[r²SCAN+rVV10] Hf2Zr2TiCrN6 (C2) (remark: not the ground state; doubtful: it includes the strain energy of another functional's geometry): heat of formation = -1.76 eV per atom
[SOGGA] Nb2WCN2 (Amm2): heat of formation = -0.81 eV per atom
[GGA-PBEsol] Ba2Zn3 (R-3m): heat of formation = -0.07 eV per atom
[GGA-PBEsol] Hf4N2AsSb (P-6m2): heat of formation = -1.25 eV per atom
[LDA] TaNbTiN3 (Amm2) (remark: doubtful: it includes the strain energy of another functional's geometry): heat of formation = -1.65 eV per atom
[LDA] LaYLuAlO6 (R3) (remark: doubtful: it includes the strain energy of another functional's geometry): heat of formation = -3.76 eV per atom
[GGA-PBEsol] Ag2GaBTeSe3 (P1): heat of formation = -0.17 eV per atom
[PBEsol+D3(BJ)] Mg2PbGeAs4 (I-4) (remark: doubtful: it includes the strain energy of another functional's geometry): heat of formation = -0.10 eV per atom
[GGA-PBEsol] Na2HgSnSe3S (P1): heat of formation = -0.62 eV per atom
[HSE06] PdNiGe (P4/nmm): heat of formation = -0.58 eV per atom
[GGA-PBEsol] Ru2PtPd (P4/mmm): heat of formation = 0.17 eV per atom
[GGA-PBEsol] YPt2Ag (I4/mmm): heat of formation = -0.75 eV per atom